First-principles data

alpha-aluminum oxide, aluminum-site osmium, charge +1, spin 1, about C1 symmetry, nucleus: O with 3 Al at 1.85 to 2.00 Å and 1 Os at 1.98 Å, 1.98 Å from the atom with the most spin by HSE06 (remark: not fully relaxed) → ¹⁷O Fermi contact term -2.42 MHz, anisotropic ¹⁷O hyperfine coupling constant b (A∥ = a + 2b) -5.71 MHz, ¹⁷O quadrupole coupling constant -3.72 MHz, η 0.33, site spin magnetisation (Voronoi-cell integration) 0.072 electrons, s contribution to the site's PAW-sphere spin magnetisation 0.001 electrons
monoclinic hafnia, hafnium-site silicon complexed with an interstitial copper atom, charge 0, spin 1/2, about C1 symmetry, nucleus: O with 1 Si at 1.64 Å and 2 Hf at 2.10 to 2.17 Å, 3.36 Å from the atom with the most spin by PBEsol on HSE06 geometries → ¹⁷O Fermi contact term -30.6 MHz, anisotropic ¹⁷O hyperfine coupling constant b (A∥ = a + 2b) -6.17 MHz, ¹⁷O quadrupole coupling constant -2.53 MHz, site spin magnetisation (Voronoi-cell integration) 0.039 electrons